{"formula": "NiCu₂Zn", "sg": "No. 119", "xc": "DFT (r2SCAN)", "PDOS(E_F) of nickel 3d orbitals per eV per atom of Ni": 0.45, "PDOS(E_F) of copper 3d orbitals per eV per atom of Cu": 0.082, "PDOS(E_F) of zinc 3d orbitals per eV per atom of Zn": 0.009}
{"formula": "Zr₅Sn₂Ge₂", "sg": "No. 64", "xc": "DFT (r2SCAN)", "PDOS(E_F) of zirconium 4d orbitals per eV per atom of Zr": 0.92, "PDOS(E_F) of tin 5s orbitals per eV per atom of Sn": 0.015, "PDOS(E_F) of tin 5p orbitals per eV per atom of Sn": 0.22, "PDOS(E_F) of germanium 4s orbitals per eV per atom of Ge": 0.009, "PDOS(E_F) of germanium 4p orbitals per eV per atom of Ge": 0.094}
{"formula": "Mn2AlB2", "sg": "P4/mbm", "xc": "DFT (r2SCAN)", "PDOS(E_F) of manganese 3d orbitals per eV per atom of Mn": 0.35, "PDOS(E_F) of aluminum 3p orbitals per eV per atom of Al": 0.018, "PDOS(E_F) of boron 2p orbitals per eV per atom of B": 0.024}
{"formula": "Sc₄MnRu₅", "sg": "No. 123", "xc": "DFT (r2SCAN)", "PDOS(E_F) of scandium 3d orbitals per eV per atom of Sc": 0.34, "PDOS(E_F) of manganese 3d orbitals per eV per atom of Mn": 0.35, "PDOS(E_F) of ruthenium 4d orbitals per eV per atom of Ru": 0.60}
{"formula": "Li₅SnAs₃", "sg": "No. 15", "xc": "DFT (r2SCAN)", "PDOS(E_F) of tin 5s orbitals per eV per atom of Sn": 0.052, "PDOS(E_F) of tin 5p orbitals per eV per atom of Sn": 0.058, "PDOS(E_F) of arsenic 4s orbitals per eV per atom of As": 0.006, "PDOS(E_F) of arsenic 4p orbitals per eV per atom of As": 0.25}
{"formula": "Ni₂Cu₂Ga", "sg": "No. 12", "xc": "DFT (r2SCAN)", "PDOS(E_F) of nickel 3d orbitals per eV per atom of Ni": 0.76, "PDOS(E_F) of copper 3d orbitals per eV per atom of Cu": 0.13, "PDOS(E_F) of gallium 4s orbitals per eV per atom of Ga": 0.089, "PDOS(E_F) of gallium 4p orbitals per eV per atom of Ga": 0.33}
{"formula": "Y6PtAu5", "sg": "Immm", "xc": "DFT (r2SCAN)", "PDOS(E_F) of yttrium 4d orbitals per eV per atom of Y": 0.65, "PDOS(E_F) of platinum 5d orbitals per eV per atom of Pt": 0.19, "PDOS(E_F) of gold 5d orbitals per eV per atom of Au": 0.086}
{"formula": "V₂W₆Al", "sg": "No. 12", "xc": "DFT (r2SCAN)", "PDOS(E_F) of vanadium 3d orbitals per eV per atom of V": 1.10, "PDOS(E_F) of tungsten 5d orbitals per eV per atom of W": 0.48, "PDOS(E_F) of aluminum 3p orbitals per eV per atom of Al": 0.30}
{"formula": "TlCuMnTeSe₂", "sg": "No. 11", "xc": "DFT (r2SCAN)", "PDOS(E_F) of thallium 6s orbitals per eV per atom of Tl": 0.056, "PDOS(E_F) of thallium 6p orbitals per eV per atom of Tl": 0.10, "PDOS(E_F) of copper 3d orbitals per eV per atom of Cu": 0.31, "PDOS(E_F) of manganese 3d orbitals per eV per atom of Mn": 0.24, "PDOS(E_F) of tellurium 5s orbitals per eV per atom of Te": 0.012, "PDOS(E_F) of tellurium 5p orbitals per eV per atom of Te": 0.48}
{"formula": "Fe₁₁Co₅", "sg": "No. 123", "xc": "DFT (r2SCAN)", "PDOS(E_F) of iron 3d orbitals per eV per atom of Fe": 0.33, "PDOS(E_F) of cobalt 3d orbitals per eV per atom of Co": 0.30}
{"formula": "Y₅PdAl₄", "sg": "No. 123", "xc": "DFT (r2SCAN)", "PDOS(E_F) of yttrium 4d orbitals per eV per atom of Y": 0.41, "PDOS(E_F) of palladium 4d orbitals per eV per atom of Pd": 0.14, "PDOS(E_F) of aluminum 3p orbitals per eV per atom of Al": 0.17}
{"formula": "YScCo₂Al", "sg": "No. 44", "xc": "DFT (r2SCAN)", "PDOS(E_F) of yttrium 4d orbitals per eV per atom of Y": 0.60, "PDOS(E_F) of scandium 3d orbitals per eV per atom of Sc": 0.70, "PDOS(E_F) of cobalt 3d orbitals per eV per atom of Co": 0.75, "PDOS(E_F) of aluminum 3p orbitals per eV per atom of Al": 0.62}